First-principles data

* Sn₄Au₃PtSr₂ (No. 115): r²SCAN lightness in the CIE L*a*b* color space 80, a* 0.00, CIELAB b* (+ yellow, − blue) 11, CIELAB chroma C* 11
* Co2PdPt4Cu (P4mm): r²SCAN net magnetic moment μ 0.70 μB per atom
* TiSrSi₂O₇ (No. 5): r²SCAN stiffness coefficient c11 314 GPa, stiffness coefficient c12 85.2 GPa, stiffness coefficient c13 107 GPa, stiffness coefficient c22 190 GPa, stiffness coefficient c23 120 GPa, stiffness coefficient c33 240 GPa
* calcite-type AlBO₃ (No. 167): r2SCAN shifted to the HSE06 gap photon energy at which the direct absorption coefficient reaches 1 μm⁻¹ 8.54 eV, theoretical offset of the absorption onset above the band gap 0.59 eV, photon energy at which the direct absorption coefficient reaches 10 μm⁻¹ 9.23 eV, direct optical absorption coefficient α at λ = 589 nm 0.00 per μm, maximum theoretical PV efficiency for a 0.5-micrometer-thick absorber (direct absorption only) 0.0 %
* Zn₃HoP₃ (No. 194): r²SCAN m_e* (∥ ab) 0.35 mₑ, m_e*[001] 2.5 mₑ
* scheelite-type NH₄TcO₄: r2SCAN+rVV10 ab-plane hole mass 5.6 mₑ, hole effective mass along [001] 9.6 mₑ
* LuPtGe (Pnma): r²SCAN free-carrier plasma frequency 4.19 eV, Fermi-surface rms average of v_F 5.99 ×10⁵ m/s, product of resistivity and mean free path 17.8 ×10⁻¹⁶ Ω m², lowest plasma frequency ω_p 3.53 eV, max. plasma freq. 5.17 eV, ρλ product along the best axis 11.5 ×10⁻¹⁶ Ω m²
* TlPtZrLi (No. 216): r²SCAN CBM effective mass 1.30 mₑ
* Zn₉Mg₂Y (No. 166): r²SCAN stiffness coefficient c11 143 GPa, stiffness coefficient c12 60.9 GPa, stiffness coefficient c13 42.1 GPa, stiffness coefficient c33 169 GPa, stiffness coefficient c44 47.6 GPa, stiffness coefficient c14 14.3 GPa
* Y6CN2 (C2/m): r2SCAN+rVV10 shear elastic modulus 37.0 GPa, Young modulus 95.7 GPa, Poisson's ratio 0.29, mass density 4.89 g/cm^3, modulus of hydrostatic compression 76.6 GPa, universal anisotropy factor A_U 3.8
* FeMnO₄ (No. 13): r2SCAN+U average QTAIM atomic volume of Mn 6.7 Å³, average QTAIM atomic volume of Fe 6.9 Å³, average QTAIM atomic volume of O 10.9 Å³
* PtPd₃Sr₄ (No. 25): r²SCAN stiffness coefficient c11 66.6 GPa, stiffness coefficient c12 32.2 GPa, stiffness coefficient c13 30.6 GPa, stiffness coefficient c22 71.3 GPa, stiffness coefficient c23 39.8 GPa, stiffness coefficient c33 70.6 GPa
* NpPt₃Cs₂S₆ (No. 69): r2SCAN+rVV10 enthalpy of formation -1.18 eV per atom
* Ag₂Gd₂TeSe₃ (No. 8): r2SCAN+rVV10 enthalpy of formation -1.31 eV per atom
* Sr2MgAu4Al3 (P-4m2): r²SCAN lightness in the CIE L*a*b* color space 87, a* 2, CIELAB b* (+ yellow, − blue) 0.00, CIELAB chroma C* 2
* Pt₂MnHf (No. 123): r²SCAN unscreened Drude plasma energy 2.60 eV, smallest principal value of unscreened ħω_p 2.53 eV, lowest plasmon energy 13.62 eV, solar-weighted absorptance of an optically thick sample 44 %, visible light transmittance of a 10 nm film 22 %, spectral extent of optical hyperbolicity 0.00 eV
* CoRbCs₂H₆ (No. 225): r²SCAN closest Co–H contact distance 1.57 Å, closest Rb–H contact distance 2.81 Å, closest Cs–H contact distance 3.16 Å
* Zn₂PtBa (No. 160): r²SCAN unscreened Drude plasma energy 4.74 eV, smallest principal value of unscreened ħω_p 3.29 eV, lowest plasmon energy 10.11 eV, plasmonic FOM (−Re ε/Im ε) at 633 nm 0.70, solar-weighted absorptance of an optically thick sample 40 %, visible light transmittance of a 10 nm film 44 %
* C₁₈H₂₀Br₂N₄O₆ (No. 2): r2SCAN+rVV10 E(VB) − E(VB−1) 0.00 eV
* NbHS₂ (No. 160): r2SCAN + SOC valence-band spin splitting Δ_v 1 meV, energy separation of the spin-split conduction bands 42 meV
* InCsO₂ (No. 122): r²SCAN enthalpy of formation -1.68 eV per atom
* VNiK₂S₄ (No. 70): r2SCAN shifted to the HSE06 gap theoretical offset of the absorption onset above the band gap 0.09 eV, photon energy at which the direct absorption coefficient reaches 10 μm⁻¹ 2.09 eV, direct optical absorption coefficient α at λ = 589 nm 13 per μm, maximum theoretical PV efficiency for a 0.5-micrometer-thick absorber (direct absorption only) 18.6 %
* Ti₃Sb₂ (No. 62): r²SCAN closest Ti–Sb contact distance 2.76 Å
* HfCr₂Tl₃Se₆ (No. 12): r²SCAN electron occupation of the 4p subshell per selenium atom 4.6, mean energy of the filled selenium 4p states measured from the Fermi level -3.53 eV